Simulation summary

HfSi2GeO8 (P-1) / SevenNet-0 (machine-learned potential) / bulk modulus: 232 GPa
SnSi2CGe2 (P1), Al substituting for Sn (next to 2 C and 2 Ge), 1 in 6 / r2SCAN / substitution energy: -1.2 eV
monoclinic Al2Ga6Te3Se3S2 (Pm, No. 6) / r2SCAN+D3(BJ) / volume: 26 Å³/atom
B20 nickel monosilicide (001), 6.8 Å thick film / PBE / work function: 4.6 eV [expt.: NiSi (Pnma): work function 4.82 eV]
monoclinic Ga2Al3NP4 (010) (Cm, No. 8), 5.6 Å thick film / PBEsol / electron affinity: 4.9 eV
tetragonal intermetallic Ta2RuCo (P4/mmm, No. 123) / PBEsol (remark: not the ground state) / lattice constant a: 3.021 Å / lattice constant c: 6.453 Å / density: 14.71 g/cm³ / mean distance to the nearest neighbour: 2.658 Å / shortest distance between two atoms: 2.638 Å
monoclinic Pd2GeSi (010) (P2_1/m, No. 11), 3.5 Å thick film / PBEsol / surface energy: 1.3 J/m2
Cd3F2Br4 (I4/mmm) / PBE / volume: 31 Å³/atom
orthorhombic niobium tungsten oxide NbW3O8 (C222, No. 21) / LDA / mean distance from W to its 6 nearest neighbours: 2.009 Å
hexagonal Ni2AsBi (11-20) (P-6m2, No. 187), 3.8 Å thick film / r2SCAN (remark: doubtful) / work function: 4.3 eV
tetragonal Si5C (I-4m2, No. 119), Ge replacing Si (site 2 of 3), 1/45 substitution / WC (remark: doubtful: it includes the strain energy of another functional's geometry) / substitution energy: 0.2 eV
tetragonal BaSrZrTiO6 (I-4, No. 82) / PBE (remark: doubtful) / hole mass (harmonic mean over directions): 1.294 m_e